Calculated properties

When Ag4Ge2Te5 (R-3m, rhombohedral) is calculated with r2SCAN+rVV10, the nearest neighbours (Ag–Te) is 2.70 Å and the nearest neighbours (Ge–Te) is 2.96 Å.
We ran r²SCAN on Sn2Ti6N (Fm-3m, cubic) and found that its formation energy is -0.71 eV per atom.
We ran r2SCAN+rVV10 on CuTa2Se5 (Cmcm) and found that its interband ε2 (3 eV) is 8.3 and its interband ε2 (5 eV) is 8.0.
We ran r²SCAN on RhZr5 (P4/mmm, tetragonal) and found that its unscreened plasma energy of free electrons is 4.34 eV, its least unscreened plasma energy over polarisations is 2.98 eV, its lowest plasmon is 16.57 eV, its plasmonic quality −ε1/ε2 at 633 nm is 0.15, its sunlight absorbed by an opaque piece is 36 % and its daylight through a 10 nm film is 22 %.
When TaZr2HfN4 (P2/m, monoclinic) is calculated with r²SCAN, the states at the Fermi level per eV per atom of its element (Hf 5d) is 0.35, the states at the Fermi level per eV per atom of its element (Zr 4d) is 0.53, the states at the Fermi level per eV per atom of its element (Ta 5d) is 0.74 and the states at the Fermi level per eV per atom of its element (N 2p) is 0.12.
We ran r2SCAN+U on Y2CuGe4O12 (P-1) and found that its Curie Weiss temperature is -0.75 K.
We ran r2SCAN + spin-orbit coupling on C18H5F5 (P-1, triclinic) and found that its valence spin splitting is 0.00 meV, its valence spin splitting coefficient α is 0.00 eV Å, its conduction spin splitting is 0.00 meV and its conduction spin splitting coefficient α is 0.00 eV Å.
When PuNaK2O5 (Immm, orthorhombic) is calculated with r²SCAN, the electron effective mass is 4.70 electron masses.
When LaCs3Br6 (C2/c, monoclinic) is calculated with r2SCAN+rVV10, the density is 4.11 g/cm³.
When Ga4SrS7 (Pmn2_1, orthorhombic) is calculated with r²SCAN, the elastic constant (C44) is 14.1 GPa, the elastic constant (C55) is 6.9 GPa and the elastic constant (C66) is 7.9 GPa.
We ran r2SCAN shifted to the HSE06 gap on Cs2TeF7 (C2/c, monoclinic) and found that its refractive index at long wavelengths is 1.60, its electronic permittivity is 2.55, its refractive index at 589 nm is 1.54, its birefringence at long wavelengths is 0.018, its birefringence at 589 nm is 0.091 and its onset of direct absorption at 1 per μm is 1.70 eV.
We ran r2SCAN+U on V3MnLi4O8 (C2/m, monoclinic) and found that its nearest neighbours (Mn–O) is 1.95 Å, its nearest neighbours (V–O) is 1.99 Å and its nearest neighbours (Li–O) is 2.08 Å.